| Compound | Space group | System | Functional | Remark | Result |
|---|---|---|---|---|---|
| tetragonal Ba₃InSe₄Br | I4/mcm, no. 140 | Se_Br | r2SCAN+rVV10 with HSE06 band edges | - | (+3/+1) charge transition level above the VBM 0.23 eV; (+3/+1) charge transition level below the CBM 2.91 eV; (0/−1) charge transition level above the VBM 0.74 eV; (0/−1) charge transition level below the CBM 2.41 eV |
| orthorhombic Ba₂InSbSe₅ | Cmc2₁, no. 36 | In_Sb | DFT-HSE06 | further charges may be stable; By its imaginary polar vibration the perfect crystal would distort at 0 K, and these numbers are for the undistorted form | (0/−2) charge transition level above the VBM 1.39 eV; (0/−2) charge transition level below the CBM 0.09 eV |